DFT results

CaAl$_{2}$Se$_{4}$ (calcium aluminum selenide) (P$\bar{3}$m1) by r2SCAN+rVV10 => bulk modulus 35 GPa
LuYGe2 (Amm2) by r2SCAN meta-GGA => bulk modulus 88 GPa
AgHg$_{2}$InS$_{4}$ (silver mercury indium sulfide) (I$\bar{4}$2m) by r2SCAN meta-GGA => bulk modulus 59 GPa
MoNi$_{10}$B$_{3}$ (molybdenum nickel boride) (Fm$\bar{3}$m) by r2SCAN meta-GGA => bulk modulus 253 GPa
Li$_{2}$FeAlO$_{4}$ (lithium iron aluminum oxide) (P2/m) by r2SCAN+U => bulk modulus 143 GPa
Sc$_{2}$BO (Cmcm) by r2SCAN meta-GGA => bulk modulus 156 GPa
GaNbO$_{4}$ (gallium niobate) (C2/m) by r2SCAN meta-GGA => bulk modulus 188 GPa
Li$_{2}$PaCl$_{6}$ (lithium protactinium chloride) (P$\bar{3}$1c) by r2SCAN+rVV10 => bulk modulus 25 GPa
CaZnS$_{2}$ (calcium zinc sulfide) (P6$_{3}$mc) by r2SCAN meta-GGA => bulk modulus 58 GPa
LiCa$_{4}$B$_{3}$N$_{6}$ (Im$\bar{3}$m) by r2SCAN+rVV10 => bulk modulus 94 GPa
CaBi$_{2}$O$_{4}$ (calcium bismuth oxide) (C2/c) by r2SCAN meta-GGA => bulk modulus 31 GPa
KAlTi$_{2}$N$_{4}$ (potassium aluminum titanium nitride) (R$\bar{3}$m) by r2SCAN+rVV10 => bulk modulus 185 GPa
Ni$_{3}$Pb$_{2}$Sn intermetallic (P$\bar{3}$m1) by r2SCAN meta-GGA => bulk modulus 49 GPa
TiWC$_{2}$ (titanium tungsten carbide) (R3m) by r2SCAN meta-GGA => bulk modulus 326 GPa
TiTaAuN (titanium tantalum gold nitride) (P6$_{3}$mc) by r2SCAN meta-GGA => bulk modulus 217 GPa
YSc$_{2}$SbO$_{7}$ (Cmcm) by r2SCAN meta-GGA => bulk modulus 185 GPa